compound, symmetry, method, Gd spin moment [Bohr magnetons]
Gd-Pt compound GdPt, "Pnma, No. 62", revPBE+D3, 6.95